the gas-phase dissociative electron attachment e⁻ + nPrCOOH → CH3CH2CH2CO⁻ + OH (parent molecule: butyric acid) was studied in B2GP-PLYP-D3(BJ)//ωB97X-D3(BJ) (remark: not checked against measurements), where its thermochemical threshold energy at 0 K equals 4.25 eV.
An In atom (bonded to 6 O; 2.62 Å from the defect) at an O vacancy holding one H (charge +1; as H on metal; the missing O was bonded to 2 In and 2 Zn; nearest metals Zn at 1.8 Å, Zn at 1.9 Å, In at 2.2 Å, In at 2.6 Å and Ga at 3.4 Å) in amorphous InGaZnO_x (In/Ga/Zn molar ratio 2/1/2) was studied in DFT-r2SCAN (remark: such values missed their lab check, which had only other elements; a learned potential made the glass), where its quadrupole coupling C_Q of ¹¹⁵In equals 217 MHz and its field-gradient asymmetry η equals 0.87.
the gas-phase dissociation TaEtCl⁻ → TaEt + Cl⁻ was studied in ωB97M-V//ωB97X-D3(BJ) (remark: not checked against measurements; a ground state's spin is unsure), where its dissociation energy at 0 K equals 2.37 eV.
The (201) surface of NiSi [Pnma] (outer planes as cut: Ni/Si/Ni/Si at depths of 0.0/0.1/0.3/0.6 Å, axes: 5.2 × 3.4 × 5.6 Å) was studied in r2SCAN+rVV10//rev-vdW-DF2 (remark: not checked against measurements), where its surface energy equals 2.5 J/m².
An H atom (of a hydroxyl; nearest O at 0.991 and 1.83 Å; its O has In at 2.15 Å (which has 6 O), In at 2.25 Å (6 O), In at 2.51 Å (6 O)) at interstitial H (charge +1; as a hydroxyl; nearest metals In at 2.5 Å, In at 2.7 Å, Ga at 2.7 Å, Ga at 2.9 Å and In at 3.1 Å) in InGaZnO4 in the amorphous phase was studied in DFT-r2SCAN (remark: such values missed their lab check, which had only other elements; a learned potential made the glass), where its quadrupole coupling C_Q of ²H equals 0.220 MHz and its field-gradient asymmetry η equals 0.06.
the reaction Al(N(CH3)2)2(Cp)* → Al(N(CH3)2)2* + (Cp)* on Al/Ir-terminated IrAl(110) was studied in rev-vdW-DF2 (remark: this method missed its lab check; the barrier may be too low, as DFT didn't follow the whole path), where its activation barrier from the adsorbed reactant equals 0.51 eV and its energy of the transition state relative to the gas-phase reactant equals -3.11 eV.
Within DFT-r2SCAN, an O atom (bonded to 3 Ga at 1.87 to 1.93 Å) in amorphous InGaZnO_x (In/Ga/Zn molar ratio 1/4/1) (quenched structure 2, no defects) (remark: such values missed their lab check; a learned potential made the glass) is found to have a quadrupole coupling C_Q of ¹⁷O of 5.26 MHz and a field-gradient asymmetry η of 0.53.
the reaction Ru(chd)(CO)3* → Ru(cyclo[CH2CHCHCHCHCH])(CO)3* + H* on Ru(0001) precovered with 3.8 NH per nm² (1.59 nm² cell, chd: 1,3-cyclohexadiene) was studied in RPBE//rev-vdW-DF2, where its activation barrier from the adsorbed reactant equals 1.01 eV, its energy of the transition state relative to the gas-phase reactant equals 0.46 eV and its energy of the transition state less that on the clean surface, both relative to the gas equals 0.74 eV.
L10 PtZn [P4/mmm] (r2SCAN structure) was studied in LAK + Boltzmann transport with a constant mean free path (remark: not checked against measurements), where its transverse orbital magnetoresistance Δρ/ρ (averaged over three axes, with field times mean free path at 100 T nm) equals 0.35 %, its transverse orbital magnetoresistance Δρ/ρ (averaged over three axes, with field times mean free path at 1000 T nm) equals 17 %, its longitudinal orbital magnetoresistance Δρ/ρ (averaged over three axes, with field times mean free path at 100 T nm) equals 0.075 % and its longitudinal orbital magnetoresistance Δρ/ρ (averaged over three axes, with field times mean free path at 1000 T nm) equals 1.7 %.
Within r2SCAN+rVV10, SiMe2(NMe2)2 adsorbed on hydroxylated rutile SnO2(110), with 4.7 terminal OH and 4.7 bridging OH per nm² (undissociated, 0.78 molecules/nm²) is found to have a shortest hydrogen bond (O-H···N, from the surface's H to the acceptor) of 1.79 Å, a largest change in Si-N bond length on adsorption of 0.029 Å, a largest change in C-N bond length on adsorption of 0.021 Å and a largest change in Si-C bond length on adsorption of -0.014 Å.
polar orthorhombic (Pca21) ZrO2 with Ba on 6.25% of the cation sites and compensating vacancies on 3.12% of the O sites ((001) film at +2% biaxial strain, one quasi-random Zr30Ba2O62 cell, single domain, axis 1 the long one and 3 along the polarization as counted from fluorite) was studied in DFT-PBEsol (remark: not checked against measurements), where its piezoelectric constant d33,f of a clamped film (along its normal) equals -11.39 pm/V.
B on Si's site next to Zn on Si's site in diamond cubic Si [Fd-3m] (charge 0, spin 1/2, about Cs symmetry, nucleus: Si with 3 Si at 2.32 to 2.36 Å and 1 Zn at 2.42 Å, with the most spin, mean of 2 alike) was studied in PBEsol on HSE06 geometries (remark: the ground state is unsure; probably depends on the cell's size; the isotropic part lacks core polarization), where its isotropic ²⁹Si hyperfine coupling a equals -33.3 MHz and its axial ²⁹Si hyperfine coupling b (A∥ = a + 2b) equals -13.3 MHz.